Computed values

[RPBE on r2SCAN geometries] TiAl3 (space group I4/mmm, tetragonal), vacancy-assisted Ir migration, Ir substituting for Al together with an Al vacancy as the initial state, whose lowest-energy solute-vacancy complex places Ir on an Ti site (remark: not checked against measurements; activation energies built on it missed their lab check): migration barrier (within the (001) plane) = 1.37 eV, upper bound on the migration barrier (in all three dimensions) = 1.87 eV, top of the highest hop in which the guest moves (above the lowest guest-vacancy pair) = 1.37 eV
[DFT (r2SCAN)] diamond cubic Si (space group Fd-3m), Bi on Si's site next to Bi on Si's site, net spin 1 μB at charge +1 and 0 μB at charge 0 (remark: one charge is never the lowest (negative U); it has rearranged away from the named sites; the pair isn't bound at some charges; one vibration describes it poorly; from an extrapolated curve; such barriers missed their lab check, and real ones can be far lower): classical capture barrier from the configuration-coordinate curves (electron capture at charge +1) = 0.00 eV, classical capture barrier from the configuration-coordinate curves (hole capture at charge 0) = 0.17 eV
[r2SCAN with semicore states] amorphous Ga-Zn-O with Ga:Zn = 1:5, Zn atom (bonded to 4 O at 1.91 to 2.40 Å), non-defective cell, melt-quench realization 5 (remark: such values missed their lab check; a learned potential made the glass): quadrupole coupling C_Q of ⁶⁷Zn = 44.7 MHz
[r2SCAN+rVV10 on rev-vdW-DF2 geometries] bare (111)-oriented palladium surface, ordered monolayer of the amine C4H11N (R-NH2 → RNH2*, R = butyl), Γ = 3.81 molecules nm⁻², 1/cell (remark: not checked against measurements; r2SCAN+rVV10's magnetism here may be an artefact): reaction energy per molecule (from the uncoated surface and the gas, negative if favourable) = -1.39 eV, work function of the uncoated surface = 5.34 eV
[DFT (PBEsol)] antipolar Pbca-ZrO2 with 12.5% of the host cations replaced by titanium, lattice-matched to the polar phase's (111) plane under -2% biaxial strain, own minimum-energy orientation, cation disorder from a single Zr28Ti4O64 SQS (remark: not checked against measurements): energy relative to the polar Pca21 film = -13.9 meV per formula unit
[DFT (r2SCAN)] interstitial O in non-crystalline In-Ga oxide of metal ratio In:Ga = 3:1, averaged over sites (remark: a learned potential made the glass; not checked against measurements; it may sooner change its charge at most sites; a lower hop is often missed): lowest single-hop barrier (charge 0, the O-O bond passes to another pair of O) = 1.04 eV
[DFT-LDA] Sc-V co-doped m-HfO2 (P21/c), 9.38 cat% Sc and 9.38 cat% V, stress-free, Hf26Sc3V3O64 SQS supercell, one configuration (remark: not checked against measurements): mean optical permittivity = 5.51
[HSE06 on r2SCAN geometries] amorphous In-Ga-O with In:Ga = 2:1, O atom (bonded to 2 In and 1 Ga; 3.42 Å from the defect) at interstitial H (charge -1; as a hydroxyl; nearest metals Ga at 2.4 Å, In at 2.5 Å, In at 2.7 Å, In at 2.9 Å and In at 3.0 Å) (remark: such values missed their lab check; a learned potential made the glass; the structure isn't a minimum in HSE06; it may ionize in a larger cell; metals trap two of the electrons, and in HSE06 such forms are almost never as stable as charge +1): quadrupole coupling C_Q of ¹⁷O = 5.15 MHz